DFT results

AsGa3Sb2 (#9) (atomic ordering with Cc symmetry) was studied in PBEsol, where its density equals 5.494 g/cm³, its mean distance to the nearest neighbour equals 2.528 Å, its lattice constant a equals 7.308 Å, its lattice constant b equals 12.67 Å, its lattice constant c equals 7.302 Å and its β of the conventional cell equals 109.3 °. Within PBE+D3(BJ), ordered SnS1.25Se0.75 (#6) is found to have a density of 5.084 g/cm³, a mean distance to the nearest neighbour of 2.620 Å, a lattice constant a of 6.458 Å, a lattice constant b of 3.735 Å, a lattice constant c of 11.81 Å and a β of the conventional cell of 90.31 °.